{"compound": "Sn8HgAu", "space_group": "C222", "method": "DFT (PBEsol)", "remark": "doubtful: it includes the strain energy of another functional's geometry", "ΔH_f [eV atom⁻¹]": -0.04}